First-principles data

[LC-ωPBE-D3(BJ)/SMD//B3LYP-D4] aqueous cleavage of the Si-N bond of SiF3-NHSiH3 (a cluster model of silicon nitride) by acetic acid, 3 further explicit waters, etchant at 1 mol/L, associative path (remark: this method missed its lab check; the change with temperature is unreliable; ωB97M-V's Si-N barriers are far below those from measured etch rates): per-bond log10 TST rate (rate in s⁻¹) for 1 M etchant at T = 80 °C = 5.5
[PBE0-D3(BJ)/SMD//B3LYP-D4] hydrolysis of the Si-Si bond in Si(OH)3-SiH3 (a cluster model of silicon) in aqueous solution, 1 further explicit water, in pure water, associative path (remark: this method missed its lab check; the change with temperature is unreliable): log10 of the reaction rate per bond in 1/s from the Eyring equation for pure water at 80 °C = -5.0, log10 of the reaction rate per bond in 1/s from the Eyring equation for pure water at 160 °C = -2.9
[PBE0-D3(BJ)/SMD//B3LYP-D4] the aqueous cleavage of the Y-O bond of Y(OH)2(H2O)-OSi(OH)3 (a cluster model of a silicate of Y) by water, 3 further explicit waters, in pure water, hydrolysis (remark: this method missed its lab check; the change with temperature is unreliable; the metal has fewer neighbors than in many solids, so may react far more easily than its film; the metal may hold too few waters; ωB97M-V's barriers on metals are below measured ones; forms with a further bridge, which can be much lower, were left out): log10 of the reaction rate per bond in 1/s from the Eyring equation for pure water at 80 °C = 7.0, log10 of the reaction rate per bond in 1/s from the Eyring equation for pure water at 160 °C = 7.8
[LC-ωPBE-D3(BJ)/SMD//B3LYP-D4] aqueous cleavage of the Si-O bond of Si(OH)2F-OSi(OH)3 (a cluster model of SiO2) by water (helped by NH4⁺), 3 further explicit waters, etchant at 1 mol/L, associative path (remark: this method missed its lab check; the change with temperature is unreliable): per-bond log10 TST rate (rate in s⁻¹) for 1 M etchant at T = 80 °C = 2.3